theta-aluminium oxide, N-vacancy pair (N_O–v_Al), charge +1, spin 1/2, on the Al site with 4 O at a mean 1.77 Å and the O site with 3 Al at a mean 1.83 Å, about C1 symmetry, nucleus: Al with 6 O at 1.83 to 2.07 Å, 3.12 Å from the atom with the most spin / DD-PBE0 on HSE06 geometries / ²⁷Al nuclear quadrupole coupling constant (NQCC) 8.01 MHz / N↑ − N↓ in the atom's Voronoi cell 0.010 electrons
aluminium nitride, Ni atom occupying an Al lattice site (Ni_Al), charge -1, spin 1, about Cs symmetry, nucleus: Al with 4 N at 1.83 to 1.91 Å, 3.13 Å from the atom with the most spin, mean of 2 alike / r2SCAN on HSE06 geometries / ²⁷Al nuclear quadrupole coupling constant (NQCC) -4.85 MHz / N↑ − N↓ in the atom's Voronoi cell -0.001 electrons